Computed values

compound	symmetry	method	formation energy referenced to the I41/a phases of ScVO4 and LuVO4 [meV per atom]
LuScV2O8	I-4	PBEsol	6.024